Calculated properties

Task: estimate the RPBE//r2SCAN+rVV10 result for the reaction HF(g) → HF(surface, split or whole) on hydroxylated α-Al2O3(0001), with 15.3 bridging OH per nm², after adsorbing 0.7 HF per nm² (1.37 nm² cell) (remark: not checked against measurements; a rebuilt layer, which a real surface needn't reach).
Answer: mean reaction energy (from zero up to this coverage) -1.06 eV

Task: estimate the rev-vdW-DF2//r2SCAN+rVV10 result for the reaction H(g) → H(surface) on Cu(111) + 13.7 H/nm² (adsorbed on the bare surface) (0.66 nm² slab cell) (remark: r2SCAN+rVV10 missed its lab check).
Answer: mean reaction energy (from zero up to this coverage) -2.60 eV

Task: estimate the RPBE//r2SCAN+rVV10 result for the reaction 1/2 O2(g) → O(surface) on 4H-SiC(0001), with one H on each top Si atom, after adsorbing 2.0 O per nm² (0.98 nm² slab cell) (remark: r2SCAN+rVV10 missed its lab check on metals; a rebuilt layer, which a real surface needn't reach; on the hexagonally stacked one of this polytype's two terraces).
Answer: mean reaction energy (from zero up to this coverage) -3.01 eV and mean reaction energy (from 1.0 per nm² up to this coverage) -3.06 eV

Q: What does rev-vdW-DF2//r2SCAN+rVV10 give for the reaction Cl(g) → Cl(surface) on Cl/AlN(10-10) with 8.6 Cl atoms nm⁻² adsorbed on the originally clean surface (0.93 nm² slab cell) (remark: not checked against measurements; a rebuilt layer, which a real surface needn't reach)?
A: The mean reaction energy (from zero up to this coverage) is -2.93 eV.